DFT results

1. rhombohedral Mg2Cd3SSe4 (space group R3m): PET-MAD-S 1.6 (machine-learned potential) elastic stiffness constant C44 14.88 GPa, νH 0.350, longitudinal sound speed in the polycrystalline material 4.017 km/s, polycrystalline transverse sound velocity 1.931 km/s, θD from elastic constants 215.3 K